MoN2Ti [P-3m1, no. 164], P-3m1-ordered, unlike-pair fraction 62% by r²SCAN (remark: doubtful: it includes the strain energy of another functional's geometry) => configurational energy (Cc ordering taken as zero) 0.455 meV atom⁻¹
AlInN3Sc [P2_1, no. 4] by HSEsol (remark: doubtful: it includes the strain energy of another functional's geometry) => configurational energy (Cc ordering taken as zero) 0.357 meV atom⁻¹